First-principles data

Electrons as charge carriers in ordered CdTe₀.₂₅Se₀.₇₅ (P4̄3m, #215) was studied in r²SCAN+SOC, where its max. power factor/τ (T = 300 K) equals 1.2 ×10¹⁰ W/(m K² s), its max. power factor/τ (T = 600 K) equals 3.2 ×10¹⁰ W/(m K² s) and its max. power factor/τ (T = 900 K) equals 5.9 ×10¹⁰ W/(m K² s). Electrons as charge carriers in Bi₂GeSe₄ (R3̄m, #166) was studied in HSE06+SOC, where its maximum S²σ/τ at 600 K for abs(S) ≥ 100 μV/K equals 5.3 ×10¹⁰ W/(m K² s). Within HSE06+SOC, electrons as charge carriers in SrBa₂S₃ (P3̄m1, #164) is found to have a max. power factor/τ (T = 300 K) of 10 ×10¹⁰ W/(m K² s), a max. power factor/τ (T = 600 K) of 29 ×10¹⁰ W/(m K² s) and a max. power factor/τ (T = 900 K) of 50 ×10¹⁰ W/(m K² s). Valence-band holes in GaBF₄ (Pnma, #62) was studied in r²SCAN+SOC (remark: The holes are so heavy that they may hop rather than move in bands, which the calculation assumes), where its max. power factor/τ (T = 300 K) equals 14 ×10¹⁰ W/(m K² s), its max. power factor/τ (T = 600 K) equals 19 ×10¹⁰ W/(m K² s) and its max. power factor/τ (T = 900 K) equals 22 ×10¹⁰ W/(m K² s). Electrons as charge carriers in CdBa₂As₂ (Cmc2₁, #36) was studied in HSE06+SOC, where its maximum S²σ/τ at 300 K for abs(S) ≥ 100 μV/K equals 1.6 ×10¹⁰ W/(m K² s), its maximum S²σ/τ at 600 K for abs(S) ≥ 100 μV/K equals 4.4 ×10¹⁰ W/(m K² s) and its maximum S²σ/τ at 900 K for abs(S) ≥ 100 μV/K equals 11 ×10¹⁰ W/(m K² s). Within HSE06+SOC, electrons as charge carriers in zirconium diarsenide (Pnma, #62) is found to have a max. power factor/τ (T = 300 K) of 1.9 ×10¹⁰ W/(m K² s), a max. power factor/τ (T = 600 K) of 6.1 ×10¹⁰ W/(m K² s) and a max. power factor/τ (T = 900 K) of 12 ×10¹⁰ W/(m K² s). Valence-band holes in AlNaGe (P4/nmm, #129) was studied in HSE06+SOC, where its max. power factor/τ (T = 300 K) equals 18 ×10¹⁰ W/(m K² s), its max. power factor/τ (T = 600 K) equals 36 ×10¹⁰ W/(m K² s) and its max. power factor/τ (T = 900 K) equals 50 ×10¹⁰ W/(m K² s). Within r²SCAN+SOC, valence-band holes in ordered MgSe₀.₇₅S₀.₂₅ (Pm3̄m, #221) is found to have a max. power factor/τ (T = 300 K) of 12 ×10¹⁰ W/(m K² s), a max. power factor/τ (T = 600 K) of 42 ×10¹⁰ W/(m K² s) and a max. power factor/τ (T = 900 K) of 79 ×10¹⁰ W/(m K² s). Within HSE06+SOC, electrons as charge carriers in Al₄CON₂ (I4̄2m, #121) is found to have a maximum S²σ/τ at 600 K for abs(S) ≥ 100 μV/K of 7.4 ×10¹⁰ W/(m K² s) and a maximum S²σ/τ at 900 K for abs(S) ≥ 100 μV/K of 15 ×10¹⁰ W/(m K² s). Holes in Ca3GaAs3 (Pnma) was studied in HSE06+SOC, where its maximum S²σ/τ at 300 K for abs(S) ≥ 100 μV/K equals 2.9 ×10¹⁰ W/(m K² s). Holes in Cs2GeCl6 (Fm-3m) was studied in HSE06+SOC, where its max. power factor/τ (T = 300 K) equals 23 ×10¹⁰ W/(m K² s), its max. power factor/τ (T = 600 K) equals 32 ×10¹⁰ W/(m K² s) and its max. power factor/τ (T = 900 K) equals 34 ×10¹⁰ W/(m K² s). Within HSE06+SOC, valence-band holes in double perovskite WCdSr₂O₆ (P2₁/c, #14) is found to have a max. power factor/τ (T = 300 K) of 23 ×10¹⁰ W/(m K² s), a max. power factor/τ (T = 600 K) of 29 ×10¹⁰ W/(m K² s) and a max. power factor/τ (T = 900 K) of 29 ×10¹⁰ W/(m K² s). Electrons in Ag2GeTe3 (Cmc21) was studied in HSE06+SOC, where its max. power factor/τ (T = 300 K) equals 7.8 ×10¹⁰ W/(m K² s), its max. power factor/τ (T = 600 K) equals 19 ×10¹⁰ W/(m K² s) and its max. power factor/τ (T = 900 K) equals 25 ×10¹⁰ W/(m K² s). Holes in BaAg2SnSe2S2 (C2) was studied in HSE06+SOC, where its max. power factor/τ (T = 300 K) equals 2.9 ×10¹⁰ W/(m K² s), its max. power factor/τ (T = 600 K) equals 7.8 ×10¹⁰ W/(m K² s) and its max. power factor/τ (T = 900 K) equals 14 ×10¹⁰ W/(m K² s). Electrons as charge carriers in 2H-tin(IV) sulfide (P3̄m1, #164) was studied in r²SCAN+SOC, where its max. power factor/τ (T = 300 K) equals 21 ×10¹⁰ W/(m K² s), its max. power factor/τ (T = 600 K) equals 52 ×10¹⁰ W/(m K² s) and its max. power factor/τ (T = 900 K) equals 82 ×10¹⁰ W/(m K² s). Within r²SCAN+SOC, electrons as charge carriers in HfSc₂MgN₄ (P2/m, #10) (remark: The undoped crystal's own electrons and holes change the coefficient by 10 μV/K or more up to 10¹⁸ per cm³ at 300 K, up to 10¹⁹ at 600 K and up to 10²⁰ at 900 K, and the second set's often at heavier doping and lower temperature too. Those values hang on the gap, and on giving electrons and holes the same relaxation time. r2SCAN usually makes a gap too narrow. HSE06 gives these bands a gap of 0.72 eV) is found to have a maximum S²σ/τ at 900 K for abs(S) ≥ 100 μV/K of 27 ×10¹⁰ W/(m K² s). Within r²SCAN+SOC, electrons in CaZn7O8 (P3m1) is found to have a max. power factor/τ (T = 300 K) of 1.9 ×10¹⁰ W/(m K² s), a max. power factor/τ (T = 600 K) of 5.4 ×10¹⁰ W/(m K² s) and a max. power factor/τ (T = 900 K) of 9.7 ×10¹⁰ W/(m K² s). Valence-band holes in In₂Te₂S (Imm2, #44) was studied in HSE06+SOC, where its max. power factor/τ (T = 300 K) equals 7.1 ×10¹⁰ W/(m K² s), its max. power factor/τ (T = 600 K) equals 26 ×10¹⁰ W/(m K² s) and its max. power factor/τ (T = 900 K) equals 48 ×10¹⁰ W/(m K² s). Within r²SCAN+SOC, valence-band holes in TaLiO₂ (P6₃/mmc, #194) is found to have a max. power factor/τ (T = 300 K) of 3.9 ×10¹⁰ W/(m K² s), a max. power factor/τ (T = 600 K) of 13 ×10¹⁰ W/(m K² s) and a max. power factor/τ (T = 900 K) of 30 ×10¹⁰ W/(m K² s). Within r²SCAN+SOC, electrons as charge carriers in GaInMgSe₄ (I4̄, #82) is found to have a max. power factor/τ (T = 300 K) of 1.8 ×10¹⁰ W/(m K² s), a max. power factor/τ (T = 600 K) of 5.0 ×10¹⁰ W/(m K² s) and a max. power factor/τ (T = 900 K) of 8.8 ×10¹⁰ W/(m K² s). Electrons as charge carriers in molybdenum(VI) oxide (Cmcm, #63) was studied in r²SCAN+SOC (remark: The undoped crystal's own electrons and holes change the coefficient by 10 μV/K or more up to 10¹⁹ per cm³ at 600 K and up to 10²⁰ at 900 K, and the second set's often at heavier doping and lower temperature too. Those values hang on the gap, and on giving electrons and holes the same relaxation time. r2SCAN usually makes a gap too narrow. HSE06 gives these bands a gap of 1.10 eV), where its max. power factor/τ (T = 300 K) equals 8.4 ×10¹⁰ W/(m K² s), its max. power factor/τ (T = 600 K) equals 22 ×10¹⁰ W/(m K² s) and its max. power factor/τ (T = 900 K) equals 37 ×10¹⁰ W/(m K² s). Electrons in LiCaSb (Pnma) was studied in r²SCAN+SOC (remark: The undoped crystal's own electrons and holes change the coefficient by 10 μV/K or more up to 10¹⁸ per cm³ at 900 K, and the second set's often at heavier doping and lower temperature too. Those values hang on the gap, and on giving electrons and holes the same relaxation time. r2SCAN usually makes a gap too narrow. HSE06 gives these bands a gap of 1.06 eV), where its max. power factor/τ (T = 300 K) equals 14 ×10¹⁰ W/(m K² s), its max. power factor/τ (T = 600 K) equals 37 ×10¹⁰ W/(m K² s) and its max. power factor/τ (T = 900 K) equals 60 ×10¹⁰ W/(m K² s). Holes in SmMgTl (P-62m) was studied in HSE06, where its max. power factor/τ (T = 300 K) equals 4.1 ×10¹⁰ W/(m K² s), its max. power factor/τ (T = 600 K) equals 11 ×10¹⁰ W/(m K² s) and its max. power factor/τ (T = 900 K) equals 16 ×10¹⁰ W/(m K² s). Electrons in LiSi2N3 (Cmc21) was studied in HSE06+SOC, where its max. power factor/τ (T = 300 K) equals 31 ×10¹⁰ W/(m K² s), its max. power factor/τ (T = 600 K) equals 73 ×10¹⁰ W/(m K² s) and its max. power factor/τ (T = 900 K) equals 110 ×10¹⁰ W/(m K² s). Within r²SCAN+SOC, valence-band holes in Y₆TeO₁₂ (R3̄, #148) is found to have a max. power factor/τ (T = 300 K) of 17 ×10¹⁰ W/(m K² s), a max. power factor/τ (T = 600 K) of 20 ×10¹⁰ W/(m K² s) and a max. power factor/τ (T = 900 K) of 19 ×10¹⁰ W/(m K² s). Within r²SCAN+SOC, valence-band holes in magnesium indium selenide (R3̄m, #166) (remark: The undoped crystal's own electrons and holes change the coefficient by 10 μV/K or more up to 10¹⁹ per cm³ at 900 K, and the second set's often at heavier doping and lower temperature too. Those values, of which some even have their sign reversed, hang on the gap, and on giving electrons and holes the same relaxation time. r2SCAN usually makes a gap too narrow. HSE06 gives these bands a gap of 1.17 eV) is found to have a maximum S²σ/τ at 300 K for abs(S) ≥ 100 μV/K of 6.2 ×10¹⁰ W/(m K² s). Valence-band holes in barium tritelluride (P4̄2₁m, #113) was studied in r²SCAN+SOC (remark: The undoped crystal's own electrons and holes change the coefficient by 10 μV/K or more up to 10¹⁹ per cm³ at 900 K, and the second set's often at heavier doping and lower temperature too. Those values hang on the gap, and on giving electrons and holes the same relaxation time. r2SCAN usually makes a gap too narrow. HSE06 gives these bands a gap of 1.38 eV), where its max. power factor/τ (T = 300 K) equals 22 ×10¹⁰ W/(m K² s), its max. power factor/τ (T = 600 K) equals 42 ×10¹⁰ W/(m K² s) and its max. power factor/τ (T = 900 K) equals 53 ×10¹⁰ W/(m K² s). Within r²SCAN+SOC, valence-band holes in trizinc diantimonide (C2/m, #12) (remark: The undoped crystal's own electrons and holes change the coefficient by 10 μV/K or more up to 10²⁰ per cm³ at 300 K, up to 10²⁰ at 600 K and up to 10²⁰ at 900 K, and the second set's often at heavier doping and lower temperature too. Those values, of which some even have their sign reversed, hang on the overlap, and on giving electrons and holes the same relaxation time. r2SCAN can close a real gap. HSE06 gives these bands no gap) is found to have a max. power factor/τ (T = 300 K) of 2.7 ×10¹⁰ W/(m K² s), a max. power factor/τ (T = 600 K) of 10 ×10¹⁰ W/(m K² s) and a max. power factor/τ (T = 900 K) of 22 ×10¹⁰ W/(m K² s). Valence-band holes in ordered In₀.₇₅Al₀.₂₅As (P4̄3m, #215) was studied in HSE06+SOC, where its max. power factor/τ (T = 300 K) equals 8.0 ×10¹⁰ W/(m K² s), its max. power factor/τ (T = 600 K) equals 30 ×10¹⁰ W/(m K² s) and its max. power factor/τ (T = 900 K) equals 61 ×10¹⁰ W/(m K² s). Within r²SCAN+SOC, valence-band holes in CdHg₂TeSe₂ (Cmc2₁, #36) (remark: The undoped crystal's own electrons and holes change the coefficient by 10 μV/K or more up to 10¹⁹ per cm³ at 300 K, up to 10²⁰ at 600 K and up to 10²⁰ at 900 K, and the second set's often at heavier doping and lower temperature too. Those values, of which some even have their sign reversed, hang on the gap, and on giving electrons and holes the same relaxation time. r2SCAN usually makes a gap too narrow. HSE06 gives these bands a gap of 0.29 eV) is found to have a maximum S²σ/τ at 600 K for abs(S) ≥ 100 μV/K of 14 ×10¹⁰ W/(m K² s). Valence-band holes in Cr₂PbTl₂O₈ (R3̄m, #166) was studied in r²SCAN+SOC, where its max. power factor/τ (T = 300 K) equals 22 ×10¹⁰ W/(m K² s), its max. power factor/τ (T = 600 K) equals 31 ×10¹⁰ W/(m K² s) and its max. power factor/τ (T = 900 K) equals 36 ×10¹⁰ W/(m K² s). Valence-band holes in GaInAg₂Se₄ (I4̄, #82) was studied in HSE06+SOC, where its max. power factor/τ (T = 300 K) equals 7.6 ×10¹⁰ W/(m K² s), its max. power factor/τ (T = 600 K) equals 24 ×10¹⁰ W/(m K² s) and its max. power factor/τ (T = 900 K) equals 41 ×10¹⁰ W/(m K² s).